Calculated properties

KAsO3 (Immm); r²SCAN (remark: doubtful); directionally averaged hole effective mass (harmonic mean): 2.806 mₑ
Al2BNP2 (Cm); r²SCAN; directionally averaged hole effective mass (harmonic mean): 0.393 mₑ
Cs2RbTl3I6 (C2/m); GGA-PBEsol (remark: doubtful); directionally averaged hole effective mass (harmonic mean): 2.403 mₑ
PbHOBr (P6_3mc); TASK; directionally averaged hole effective mass (harmonic mean): 1.978 mₑ
CdV2O6 (Amm2); GGA-PBEsol (remark: doubtful); directionally averaged hole effective mass (harmonic mean): 1.925 mₑ
Ga4AlAs5 (I-4), (001) biaxial strain, ε_∥ = +1.5%, ε_⊥ = 0; GGA-PBEsol; directionally averaged hole effective mass (harmonic mean): 0.074 mₑ; strain energy: 4.915 meV/atom; ⟨σ_∥⟩ (tension positive): 2.256 GPa
C4H9PO4S (Pc), +2% uniaxial strain along [001]; r2SCAN+D3(BJ); directionally averaged hole effective mass (harmonic mean): 1.836 mₑ; strain energy: 0.165 meV/atom; tension-positive uniaxial stress: 0.272 GPa
PbSbSe2I (C2/m), at 6 GPa; r²SCAN; directionally averaged hole effective mass (harmonic mean): 0.430 mₑ